Simulation summary

crystal; symmetry; case; functional; ²⁷Al quadrupolar coupling constant [MHz]; Voronoi atomic spin population ρ [electrons]
alpha-Al2O3; R-3c; Cr on Al's site, charge +1, spin 1, about C1 symmetry, nucleus: Al with 6 O at 1.85 to 1.96 Å, 3.26 Å from the atom with the most spin, mean of 2 alike; PBEsol on HSE06 geometries; -1.62; 0.004
wurtzite aluminum nitride; P6₃mc, hexagonal; nitrogen-site carbon complexed with aluminum-site magnesium, charge -1, spin 1/2, about C3v symmetry, nucleus: Al with 4 N at 1.86 to 1.91 Å, 4.92 Å from the atom with the most spin, mean of 3 alike; PBEsol on HSE06 geometries; -1.82; 0.002